DFT results

Calculations on Y₂ScSb₂ (P4/mbm) with r2SCAN+rVV10 yield an electronic density of states N(E_F) with SO coupling of 0.55 per eV per atom.
Calculations on SnH₆C₂OSF₂ (P1̄) with r2SCAN+rVV10 yield an energy above the hull (EAH) of 150 meV per atom, an atomisation energy per atom of 3.92 eV per atom, a density ρ of 2.64 g/cm³ and a ΔE_f with SOC of -0.795 eV per atom.
With r2SCAN+rVV10, we obtain for C₁₄H₁₈O₂ (P1̄) an energy above the hull (EAH) of 159 meV per atom, an atomisation energy per atom of 4.74 eV per atom and a density ρ of 1.31 g/cm³.
With r2SCAN, we obtain for V₂Co₃B₂ (Cmmm) a mean imaginary part of the interband dielectric function from 800 to 2500 nm of 44.
Calculations on Yb5Ge4 (Pnma) with r2SCAN yield a Ge–Ge nearest-neighbor distance of 2.56 Å and a nearest-neighbour bond length d(Yb–Ge) of 2.88 Å.
With r2SCAN+rVV10, we obtain for C₁₄H₁₂ClNO₂ (P1̄) a m_e* (4° from [100]) of 5.1 m_e and a m_e* at 6° from the (010) plane normal of 38 m_e.
Calculations on TaGe (Immm) with r2SCAN (remark: metallic, and in good metals electrons carry most of the heat) yield a ratio of bulk modulus to shear modulus of 2.04, a longitudinal sound velocity of 4.84 km/s, a transverse wave speed c_T of 2.63 km/s, an average sound speed v_avg of 2.94 km/s, a θ_D of 338 K and a lower limit of lattice thermal conductivity of 0.84 W m⁻¹ K⁻¹.
With r2SCAN+U, we obtain for InCrF5 (Immm) a nearest-neighbour bond length d(Cr–F) of 1.93 Å and a nearest-neighbour bond length d(In–F) of 2.01 Å.